Simulation summary

Crystal	Symmetry	Case	Functional	Result
KLiAgAs	R3m	-	r2SCAN	ρ 3.766 g/cc; mean NN distance 2.745 Å; a-axis length 4.527 Å; c lattice constant 17.06 Å; mean bond length between the Ag site and its 6 nearest neighbours 2.662 Å
C8H18As2O4	C2/m	under 1 GPa	DD-RSH-CAM	calculated E_g^dir 7.626 eV